Simulation summary

Within rev-vdW-DF2, the CHCOH/Rh(111) adsorption system is found to have a shortest C-Rh distance (adsorbate C, surface Rh) of 1.98 Å, a C–H bond length in the adsorbate of 1.10 Å, a carbon–carbon bond length in the adsorbate of 1.41 Å, a C–O bond length in the adsorbate of 1.34 Å and an O–H bond length in the adsorbate of 0.98 Å.